Formula; Space group; System; Theory; E_vac − EF [eV]
trigonal Ni2Co(0001) surface; P-3m1, No. 164; d_slab = 6.0 Å; WC; 4.84